Simulation summary

1. YZr₃ (space group P6₃/mmc): DFT-r2SCAN stiffness coefficient c11 133 GPa, stiffness coefficient c12 47.0 GPa, stiffness coefficient c13 46.2 GPa, stiffness coefficient c33 148 GPa, stiffness coefficient c44 36.2 GPa
2. Ca₂MgNSb (space group P4/mmm): DFT-r2SCAN Fermi-level DOS including spin-orbit effects 0.007 per eV per atom
3. CeOPRu (space group P4/nmm): DFT-r2SCAN absorption cross section per particle volume (C_abs/V) for a small sphere immersed in water, 400 to 700 nm 17 μm²/μm³, absorption cross section per particle volume (C_abs/V) for a small sphere immersed in water, 700 to 1350 nm 6.4 μm²/μm³
4. Sm(HSeO3)(SeO3)·2H2O (space group P212121): DFT-HSE06 (remark: 4f levels left out) calculated smallest valence-to-conduction band separation at the same k-point 6.04 eV